DFT results

rev-vdW-DF2 run on RuO4/Ru(10-15) finished: ΔZPE of adsorption = -0.02 eV, q_Bader(ads) = -2.20 e, ΔΦ upon adsorption (1 adsorbate per 1.35 nm²) = 0.43 eV, upper end of the adsorbate's harmonic vibrational spectrum = 597 1/cm
r2SCAN+rVV10 run on amorphous TiO2 with 4.1 OH/nm², reaction O-[C4H12NSi]* + TiCl4 → O-TiCl3* + [C4H12NSi]Cl* at a full inhibitor layer of bis(dimethylamino)dimethylsilane (bound by SiMe2(NMe2)2 + H* → SiC4H12N* + C2H7N; 2.0 per nm²), less one molecule per cell,, 1.46 nm² cell (remark: one patch of a glass that a learned potential made) finished: TS bond length of the reacting Si–Cl pair = 2.33 Å, TS bond length of the reacting Ti–O pair = 1.89 Å, TS bond length of the reacting Si–O pair = 2.00 Å, TS bond length of the reacting Ti–Cl pair = 2.52 Å
HSE06 on r2SCAN geometries run on amorphous indium zinc oxide with an atomic In:Zn ratio of 1:3, Zn atom (neighbours O at 1.93, 1.93, 1.99 and 2.04 Å; nearest metal Zn at 2.69 Å; 2.54 Å from the defect) at interstitial H (charge 0; as H on metal; nearest metals Zn at 1.7 Å, Zn at 2.1 Å, Zn at 2.5 Å, Zn at 2.8 Å and Zn at 3.1 Å) (remark: a learned potential made the glass; the structure isn't a minimum in HSE06; the isotropic part lacks core polarization; this form is never the stable one in HSE06) finished: isotropic ⁶⁷Zn hyperfine coupling constant = -9.2 MHz, smallest-magnitude principal value of the ⁶⁷Zn hyperfine tensor = -8.3 MHz, zinc-67 principal hyperfine parameter A of intermediate magnitude = -9.3 MHz, principal ⁶⁷Zn HFCC (largest in magnitude) = -10.0 MHz
scalar-relativistic r2SCAN run on scandium–niobium neutral-atom pair in isolation, lowest electronic state found, spin-unrestricted finished: ⟨S**2⟩ at r = 0.6 Å = 0.00, ⟨S**2⟩ at r = 0.7 Å = 0.00, ⟨S**2⟩ at r = 0.8 Å = 0.00, ⟨S**2⟩ at r = 0.9 Å = 0.00, ⟨S**2⟩ at r = 1 Å = 2.01, ⟨S**2⟩ at r = 1.1 Å = 2.00
r2SCAN+rVV10 run on polar Pca2₁ phase of HfO2 with 3.12 cat.% Sr and compensating vacancies on 1.56% of O sites, (001) film at +2% biaxial strain, one quasi-random Hf31SrO63 cell (remark: not checked against measurements) finished: lattice constant a = 5.348 Å, unit-cell edge b = 5.123 Å, c-axis lattice constant = 5.010 Å
LAK + defect scattering theory run on HfSi (#62), O interstitial (remark: not checked against measurements; only the initial slope, as a whole at.% may add far less; spin-orbit coupling would change it) finished: orientationally averaged specific residual resistivity (dilute limit) = 32.7 μΩ cm per at.%
PBE0-D3(BJ) on r2SCAN+rVV10 geometries run on glassy SiO2 of low density, one Xe atom (remark: not checked against measurements; the glass is a bond-switching model) finished: dissolution energy at the most favourable site (referenced to the free gas, negative for binding, 5-cell median) = -0.40 eV
TASK on r2SCAN geometries run on 1.3×10²¹ cm⁻³ N-doped SiC (polytype 4H, P63mc, C-site dopant fraction 2.78%), periodic array of neutral dopants, site beside 4 Si (hexagonal), at the undoped r2SCAN lattice, site symmetry 3m, no spin-orbit coupling (remark: the same calculation in HSE06 missed its lab check; another form is close in energy, and other methods may prefer it) finished: EF − EV = 3.331 eV, electron optical mass = 0.445 mₑ, unscreened plasma energy ħω_p = 2.04 eV
ωB97X-D3(BJ) run on gaseous MoCpH2⁻, quintet, anion of: (cyclopentadienyl)dihydridomolybdenum finished: Mo partial atomic charge (Hirshfeld) = 0.04 e, Hirshfeld charge of the cyclopentadienyl ligand = -0.50 e, partial charge (Hirshfeld) per terminal H on the central Mo = -0.27 e, Hirshfeld Nα − Nβ for the Mo atom = 3.54, cyclopentadienyl ligand spin population from Hirshfeld analysis = 0.35, Hirshfeld spin density on each terminal H of the central Mo atom = 0.05
a collision-limit estimate on ωB97M-V//PBE0-D3(BJ) run on gas-phase reaction LaI3 → LaI2 + I (remark: not checked against measurements) finished: maximum possible log10 k∞ at 200 °C, k∞ in s⁻¹ = -24.6, maximum possible log10 k∞ at 300 °C, k∞ in s⁻¹ = -17.3, maximum possible log10 k∞ at 400 °C, k∞ in s⁻¹ = -12.3
DD-r2SCAN run on diamond cubic Si (#227), Mn at a substitutional site, net spin 3 μB at charge 0 and 4 μB at charge -1 (remark: may be a broken-symmetry spin state; such values missed their lab check) finished: photon energy of vertical emission on electron capture at charge 0, if radiative = 0.41 eV, Franck-Condon photoionization energy for electron release from charge -1 = 0.61 eV, vertical PL energy, valence band hole captured by the defect at q = -1 = 0.54 eV, vertical optical ionization energy, hole to the valence band, initial charge state 0 = 0.74 eV
r2SCAN+rVV10 run on supported Cu_3 cluster on bare WC(0001), W-terminated, unreacted with the surface (remark: this method missed its lab check; the heaped form may be barely stable, or a saddle) finished: energy of the heaped or upright form less the flat-lying form = 1.71 eV
r2SCAN on r2SCAN+rVV10 geometries run on hydroxylated (-111) face of monoclinic-phase HfO2 bearing 2.3 terminal and 2.3 bridging OH groups per square nanometer, Ru atom (bonded to 4 O, and to 2 O of the surface) of intact adsorbed RuO4, coverage 0.76 per nm² finished: atoms-in-molecules (AIM) charge on Ru in the ground state = 2.25 e
r2SCAN+rVV10 run on (Ca, W)-codoped t-ZrO2 (P42/nmc) with dopants on 6.25% and 6.25% of cation sites, respectively, stress-free, one quasi-random Zr28Ca2W2O64 cell (remark: not checked against measurements) finished: VRH bulk modulus = 132 GPa, VRH shear modulus = 53 GPa
HSE06 ΔSCF on r2SCAN geometries run on amorphous In-Ga oxide (In:Ga = 1:1), In atom (neighbours O at 2.00, 2.05, 2.07 and 2.11 Å; nearest metal In at 3.16 Å; 2.55 Å from the defect) at interstitial H (charge +1; as a hydroxyl; nearest metals In at 2.6 Å, In at 2.7 Å, Ga at 2.8 Å, In at 2.8 Å and Ga at 2.9 Å) (remark: not checked against measurements; a learned potential made the glass; without the cell's charged background, about 0.2 eV higher per unit of positive charge) finished: In 3d XPS binding energy shift vs. the mean over In atoms in the defect-free film = 0.23 eV
r2SCAN+rVV10 run on bare GaAs (110) substrate, Hf atom (in C6H18HfN3; bonded to 3 N, and to 2 As of the surface) of the adsorbed product of the step Hf(NMe2)4 → Hf(NMe2)3* + NMe2*, coverage 0.74 per nm² (remark: the product may have lower forms) finished: shortest Hf-N bond distance = 1.99 Å, longest Hf–N bond length = 2.22 Å, minimum adsorbate–substrate bond length d(Hf–As) = 2.69 Å, d_max(Hf–As) to the surface = 3.25 Å, height z (z = 0 at the top heavy atom of the adsorbate-free surface) = 1.7 Å